Task: estimate the r²SCAN+rVV10 with HSE06 band edges result for P21/c BaO2H2(10-1) on P-3m1 CaI2(0001).
Answer: valence band step from CaI$_{2}$ to BaO$_{2}$H$_{2}$ -0.959 eV and conduction band step from CaI$_{2}$ to BaO$_{2}$H$_{2}$ 1.24 eV

Q: What does r²SCAN+rVV10 with HSE06 band edges give for C2/c Lu2SiO5(11-1) on Pnma Sr2Ge(010)?
A: The valence band step from Sr$_{2}$Ge to Lu$_{2}$SiO$_{5}$ is -5.15 eV and the conduction band step from Sr$_{2}$Ge to Lu$_{2}$SiO$_{5}$ is 0.586 eV.